DFT results

r2SCAN meta-GGA gives Y2ZrO5 (space group Pnma) a bulk modulus of 154 GPa.

r2SCAN meta-GGA predicts that Pt3AgSn4 intermetallic (space group P6_3/mmc) has a calculated band gap of 0.00 eV.